Calculated properties

formula; symmetry; theory; remark; formation energy [eV per atom]
TaSn2; #140; PET-OMat-S (machine-learned potential); -; 0.01
La2Ru2Zn; #71; DFT (LDA); doubtful: it includes the strain energy of another functional's geometry; -0.20